DFT results

At the optB88-vdW level, I6 Lu1 Sb1 (#5) (remark: without LO-TO splitting) shows a highest optical phonon frequency at Γ of 159 cm⁻¹.
According to DFT-PBEsol, Cu2PSe4 (I-42m) (remark: without LO-TO splitting) has a highest optical phonon frequency at Γ of 379 cm⁻¹.
At the optPBE-vdW level, Al1 In1 P2 (#160) (remark: without LO-TO splitting) shows a highest optical phonon frequency at Γ of 428 cm⁻¹.
According to PET-OMat-S (machine-learned potential), Al2 C2 Mo1 Ti3 (#156) (remark: without LO-TO splitting) has a highest optical phonon frequency at Γ of 657 cm⁻¹.
According to DFT-PBEsol, Pb5SnS4Se2 (P-3m1) (remark: without LO-TO splitting) has a highest optical phonon frequency at Γ of 225 cm⁻¹.
At the PET-OMat-S (machine-learned potential) level, CaZnLaAg (P4mm) (remark: without LO-TO splitting) shows a highest optical phonon frequency at Γ of 158 cm⁻¹.
According to DFT-r2SCAN, In2 S1 Sn1 (#122) (-0.75% (001) biaxial strain) (remark: without LO-TO splitting) has a highest optical phonon frequency at Γ of 226 cm⁻¹.
At the DFT-r2SCAN level, C1 Ca1 F1 O3 Rb1 (#187) (remark: without LO-TO splitting) shows a highest optical phonon frequency at Γ of 1476 cm⁻¹.